{"compound": "Al3ZnNb2 (10-10)", "space_group": "P6_3/mmc", "system": "4.4 Å film", "method": "optB88-vdW", "mean density of states in a window of roughly ±0.2 eV centred on EF [states/eV per atom]": 0.987}